## bare (0001)-oriented ruthenium surface, surface Ru atom (bonded to 9 Ru, and to 2 C and Cr of the adsorbate; 0.2 Å above the adsorbate-free surface's top heavy atom; one of 3 alike) beside intact adsorbed Cr(CO)6, coverage = 0.99/nm2
RPBE ΔSCF on r2SCAN+rVV10 geometries results
remark: its lab check passed, but had no case like this; at best metastable, as a reacted form is lower
EB(Ru 3d5/2) (EF = 0, calibrated to one experimental line): 279.73 eV
Ru 3d5/2 core-level shift with respect to the substrate line: -0.26 eV

## bare Cu(111), Ru atom (bonded to 5 C, and to 2 Cu of the surface) of intact adsorbed tricarbonyl(1,3-cyclohexadiene)ruthenium, coverage 1.14 per nm²
RPBE ΔSCF on r2SCAN+rVV10 geometries results
remark: its lab check passed, but had no case like this; partly dissociated, with a bond stretched by over 18%; its calibration, in a metal, may not carry over; at best metastable, as a reacted form is lower; less sure for a transition metal in a compound
EB(Ru 3d5/2) (EF = 0, calibrated to one experimental line): 280.31 eV